{"compound": "SrIr2P2", "space_group": "P3_221", "system": "300 K", "method": "DFT-r2SCAN", "100 × F_cubic/F_harmonic at classical thermal displacements": 16, "four-phonon percentage of the total scattering rate of heat-carrying phonons": 3, "wave-like tunneling share of κL in percent": 2}
{"compound": "Pr4Si3S12", "space_group": "R3c", "method": "DFT-r2SCAN", "1D u_rms(Pr) at 0 K [angstrom]": 0.040, "1D u_rms(Si) at 0 K [angstrom]": 0.048, "1D u_rms(S) at 0 K [angstrom]": 0.054}
{"compound": "jeremejevite (Al6(BO3)5F3)", "system": "300 K", "method": "DFT-r2SCAN", "frequency at 50% cumulative lattice thermal conductivity for 100 nm grains [1/cm]": 135, "frequency at 90% cumulative lattice thermal conductivity for 100 nm grains [1/cm]": 332}
{"compound": "Sr3Ge2O7", "space_group": "I4/mmm", "method": "DFT-r2SCAN", "average vibrational frequency of the strontium atoms [1/cm]": 154, "average vibrational frequency of the germanium atoms [1/cm]": 274, "average vibrational frequency of the oxygen atoms [1/cm]": 407}
{"compound": "SnW2O8", "space_group": "P2/c", "system": "electron transport", "method": "HSE06+SOC", "thermoelectric power at 600 K and a carrier density of 1e+18 cm⁻³ [μV K⁻¹]": -577, "thermoelectric power at 600 K and a carrier density of 1e+19 cm⁻³ [μV K⁻¹]": -380, "thermoelectric power at 600 K and a carrier density of 1e+20 cm⁻³ [μV K⁻¹]": -198, "thermoelectric power at 600 K and a carrier density of 1e+21 cm⁻³ [μV K⁻¹]": -71}
{"compound": "AgAuTeSe3", "space_group": "P2_1/m", "method": "r2SCAN+SOC", "remark": "The undoped crystal's own electrons and holes change the coefficient by 10 μV/K or more up to 10¹⁹ per cm³ at 300 K, up to 10²⁰ at 600 K and up to 10²⁰ at 900 K, and the second set's often at heavier doping and lower temperature too. Those values hang on the overlap, and on giving electrons and holes the same relaxation time. r2SCAN can close a real gap. HSE06 gives these bands a gap of 0.28 eV", "Seebeck coefficient S of the undoped material at room temperature along the principal axis of lowest conductivity [μV K⁻¹]": 27, "Seebeck coefficient S of the undoped material at 600 K along the principal axis of lowest conductivity [μV K⁻¹]": 44, "Seebeck coefficient S of the undoped material at 900 K along the principal axis of lowest conductivity [μV K⁻¹]": 52}
{"compound": "NaLa2(CO3)3F", "space_group": "P-6m2", "method": "DFT-r2SCAN", "frequency of the highest phonon mode [1/cm]": 1568, "zone-center wavenumber νLO of the highest longitudinal mode [1/cm]": 1568, "⟨ωph⟩ [1/cm]": 514, "Debye temperature θD from the average phonon frequency [K]": 985, "width of the widest forbidden frequency range between phonon bands [1/cm]": 262, "ZPVE [meV atom⁻¹]": 95.5}
{"compound": "rock salt mercury(II) telluride", "space_group": "Fm-3m", "method": "r2SCAN+rVV10", "density of states at the Fermi level with spin-orbit coupling [per eV per atom]": 0.56}